Calculated properties

amorphous phase of In-Ga-Zn-O with 10:1:1 cation stoichiometry, O atom (bonded to 3 In and 1 Zn; 3.05 Å from the defect) at an O vacancy holding one H (charge +1; as H on metal; the missing O was bonded to 2 In, 1 Ga and 1 Zn; nearest metals In at 2.1 Å, Zn at 2.2 Å, In at 2.2 Å, Ga at 2.4 Å and In at 3.6 Å)
functional: HSE06 on r2SCAN geometries
remark: such values missed their lab check; a learned potential made the glass
C_Q (e²qQ/h) of ¹⁷O: -1.69 MHz

isolated neutral Ge–Sn atom pair, lowest electronic state found, head-on collision, by centre-of-mass energy
functional: scalar-relativistic r2SCAN
remark: not checked against measurements
minimum approach distance at an energy of 1 eV: 1.892 Å
minimum approach distance at an energy of 3 eV: 1.795 Å
minimum approach distance at an energy of 10 eV: 1.606 Å
minimum approach distance at an energy of 30 eV: 1.379 Å
minimum approach distance at an energy of 100 eV: 1.116 Å
minimum approach distance at an energy of 300 eV: 0.890 Å

(O2)_i in a-Ga2O3, at a site beside a void where it rests at charge 0 as a triplet O2 molecule, with O bonded to no metal, and O bonded to no metal
functional: HSE06
remark: a learned potential made the glass; not checked against measurements, and a related check on crystals missed; one site in one model
(0/2-) level's depth below the conduction band minimum: 1.04 eV
(0/-) level's depth below the conduction band minimum: 1.05 eV
(-/2-) level's depth below the conduction band minimum: 1.04 eV

V_O + NH complex near the a-Al2O3/a-InGaZnO4 interface, 0.2 Å into the amorphous InGaZnO4 from interface 1
functional: r2SCAN
remark: one site in one model; a lower structure may be missing; the passivant doesn't stay bonded at the defect; includes a wider rearrangement of the stack; an unsure charge correction; not checked against measurements
ΔE_pass vs. gas-phase N2 and H2 molecules, negative if exothermic, EF at the mid-gap of a-InGaZnO4: 0.72 eV
passivation reaction energy (negative if exothermic) from NH3, releasing H2, Fermi level at mid-gap of amorphous InGaZnO4: 1.71 eV

CoCl2(10-14), reaction Co* + 2 Cl* + 2 HCOOH(g) → Co vacancy + Co(HCOO)2(g) + 2 HCl(g) at a top Co atom (originally bonded to 5 Cl), 1.49 nm² cell
functional: rev-vdW-DF2//r2SCAN+rVV10
remark: r2SCAN+rVV10 missed its lab check on which materials etch
energy change of the overall reaction per etched atom: 2.67 eV

isolated neutral Br–In atom pair, lowest electronic state found, spin-unrestricted
functional: scalar-relativistic r2SCAN
total spin squared ⟨S²⟩ at an interatomic distance of 2.2 Å: 0.00

clean Si(001)-2×1, gain peak (mostly the Si-H stretch of SiH3 bonded to Si; the higher in wavenumber of 2 such) in the infrared difference spectrum (after less before, reacting groups only, field normal to the surface, 20 cm-1 line width) of the step Si2H6(g) → Si2H5* + H* (at neighbouring atoms of two dimers in one row (bare Si and bare Ge)), 2.4 nm² cell
functional: r2SCAN+rVV10
remark: the product may have lower forms
harmonic vibrational frequency: 2221 cm-1

monoclinic AuAl [P21/m], 0.2 at.% excess Au, cell with β = 92°
functional: RPBE + transition-state theory with r2SCAN vibrations
remark: the same calculation in r2SCAN missed its lab check on diffusion in compounds; a lower path may exist
Arrhenius activation energy at 300 °C of the net-transport (not tracer) diffusivity of Au (across (100)): 0.83 eV
log10 of the net-transport (not tracer) diffusivity of Au in cm²/s at 100 °C (across (100)): -16.9
log10 of the net-transport (not tracer) diffusivity of Au in cm²/s at 300 °C (across (100)): -12.8
log10 of the net-transport (not tracer) diffusivity of Au in cm²/s at 400 °C (across (100)): -11.7

gas-phase electron-impact dissociative ionization e + CHClI2 → CHI2⁺ + Cl + 2e
functional: CCSD(T)//ωB97X-D3(BJ)
thermodynamic threshold (T = 0 K): 10.80 eV

a-SiO2 with an OH site density of 4.1 sites/nm², tetrakis(dimethylamido)hafnium adsorbed on a full inhibitor layer of HCOOH (bound by HCOOH + OH* → CHO2* + H2O; 4.1 per nm²), 1.45 nm² cell, gas at 10 Pa
functional: transition-state theory on r2SCAN+rVV10
remark: not checked against measurements; one patch of a glass that a learned potential made; the slab has a lower form; with estimated vibrations
log10 of the equilibrium site occupancy (fraction of sites) by the intact molecule at 250 °C, neglecting reactions: -10.4

Σ99 (771)[1-10] symmetric tilt grain boundary in rock-salt TiN
functional: PBEsol
remark: not checked against measurements; a lower structure may exist
separation energy: 3.10 J m⁻²

W single atom on pristine 1H-phase MoS2 monolayer, free-standing, where it lands, in a periodic sheet of 81 atoms
functional: HSE06+rVV10 on r2SCAN+rVV10 geometries
absolute HOMO level on the vacuum scale, atom side: -5.00 eV
lowest unoccupied molecular orbital (LUMO) energy with respect to the vacuum on the atom's side of the sheet: -4.28 eV

amorphous Ga-Zn oxide (Ga:Zn = 1:2), Ga atom (bonded to 4 O; 3.17 Å from the defect) at interstitial H (charge +1; as a hydroxyl; nearest metals Ga at 2.4 Å, Zn at 2.4 Å, Zn at 2.4 Å, Zn at 2.7 Å and Zn at 2.9 Å)
functional: r2SCAN
remark: not checked against measurements; a learned potential made the glass; includes a lasting rearrangement of the glass; without the cell's charged background, about 0.2 eV higher per unit of positive charge; with the core hole its sign may differ
Ga 1s binding energy shift in the initial-state approximation, relative to the Ga mean in the pristine film: 0.12 eV
initial-state ΔBE(Ga 1s) vs. the same atom without the defect: 0.16 eV

a-Ga-Zn-O (cation ratio Ga:Zn = 1:5), O atom (bonded to 4 Zn at 1.82 to 2.18 Å), defect-free, quenched sample 2
functional: LAK on r2SCAN geometries
remark: such values missed their lab check; a learned potential made the glass
C_Q (e²qQ/h) of ¹⁷O: 3.19 MHz

amorphous phase of In-Ga-Zn-O with 1:1:2 cation stoichiometry, O atom (bonded to 1 In and 2 Ga; 2.95 Å from the defect) at interstitial H (charge +1; as a hydroxyl; nearest metals Zn at 2.6 Å, In at 2.6 Å, In at 2.8 Å, Zn at 2.8 Å and Ga at 3.0 Å)
functional: HSE06 on r2SCAN geometries
remark: such values missed their lab check; a learned potential made the glass
C_Q (e²qQ/h) of ¹⁷O: 5.28 MHz

one K atom on a free-standing 1H-WS2 monolayer with a top-bottom S vacancy pair at the closest possible separation
functional: HSE06+rVV10 on r2SCAN+rVV10 geometries
remark: the same calculation in r2SCAN+rVV10 missed its lab check
depth of the deepest binding site below the free-atom energy (positive if bound): 2.64 eV
saddle-point energy for permeation relative to the free atom: 6.41 eV
energy of the lowest-energy site referenced to the adatom on the pristine sheet: -1.24 eV
energy of the penetration transition state referenced to the adatom on the pristine sheet: 7.81 eV

cubic gallium monophosphide, point defect O_P, charge +1, no free-carrier scattering, 1e20 defects/cm³
functional: r2SCAN + T-matrix and Boltzmann transport
remark: this method missed its lab check on dopants that give free carriers; the defect's scattering is probably a little low
lattice thermal conductivity suppression (1 − κL/κL,0) at room temperature: 67 %
1/κ_defective − 1/κ_pristine at room temperature: 20 m K/kW

single Ru adatom on β-Si3N4(10-10) with 4.5 NH2 and 4.5 NH per nm², unreacted with the surface
functional: PBEsol
remark: the same calculation in r2SCAN+rVV10 missed its lab check; may include a change of the surface itself; rests on an intact structure that is metastable against reacting with the surface
adsorption energy relative to the isolated gas-phase atom (positive = exothermic): 2.86 eV

InGaZnO4 (amorphous, low density, 4.75 g/cm³), O atom (bonded to 2 In and 2 Zn; to 2 In, 1 Ga and 1 Zn without the defect; 2.18 Å from the defect) at an O vacancy holding one H (charge -1; as H on metal; the missing O was bonded to 1 In, 1 Ga and 2 Zn; nearest metals Zn at 1.7 Å, Ga at 2.0 Å, Zn at 2.3 Å, In at 2.5 Å and Zn at 3.2 Å)
functional: HSE06 on r2SCAN geometries
remark: such values missed their lab check; a learned potential made the glass; it may ionize in a larger cell; metals trap two of the electrons, and in HSE06 such forms are almost never as stable as charge +1
C_Q (e²qQ/h) of ¹⁷O: -1.62 MHz

vitreous Ta2O5, reaction Ta-O + HF → Ta-F + H-O of one molecule with one Ta-O bond, at one 2.07 Å bond picked as typical, with the attacked Ta bonded to 6 O, and the leaving O to 3 Ta at angles of 106° and 106° to the bond, in the product
functional: r2SCAN+rVV10
remark: a learned potential made the glass; other bonds change too; the attacked bond doesn't fully break
d(Ta–O) between the attacked and leaving atoms: 2.35 Å
distance between the attacked Ta and the F of the molecule: 2.15 Å
F–H distance (F from the molecule, H the transferred atom): 4.74 Å
O(leaving)–H(transferred) distance: 0.99 Å

aqueous conversion of [Cu(H2P2O7)(H2O)5] (octahedral, doublet, ligand bound by 1 phosphoryl O, protonated at phosphoryl O ×2) to [Cu(H2P2O7)(H2O)3] (square pyramidal, doublet, ligand bound by 2 phosphoryl O, protonated at phosphoryl O ×2), balanced by liquid water; ligand, in any protonation state: pyrophosphate
functional: LC-ωPBE-D3(BJ)/SMD//B3LYP-D4 with no outer waters
remark: not checked against measurements
ΔG°(25 °C): -21.3 kJ/mol

loss of a neutral Zn atom from gaseous ZnO⁺ to give O⁺
functional: ωB97M-V//ωB97X-D3(BJ)
remark: not checked against measurements
dissociation energy D_0: 6.03 eV

isolated neutral H–Li atom pair, lowest electronic state found, relative to the separate atoms
functional: scalar-relativistic PBE0
remark: not checked against measurements
interaction potential at an internuclear distance of 1.2 Å: -1.447 eV

non-crystalline SiCN hydrogenated to 21 at.% H (cell formula Si46N32C26H28), reaction Si-H + HF → Si-F + H2 of one molecule with one Si-H bond, at one 1.49 Å bond picked as typical, with the attacked Si bonded to H at 1.49, N at 1.87, C at 1.88 and C at 1.98 Å, and the leaving H to 1 Si
functional: r2SCAN on r2SCAN+rVV10 geometries
remark: the same calculation in r2SCAN+rVV10 missed its lab check on reaction energies; the glass is a bond-switching model; this glass's gap and easiest reactions may be those of defects
overall reaction energy from the separated molecule and glass to the reacted glass and gaseous by-product (negative if exothermic): -1.48 eV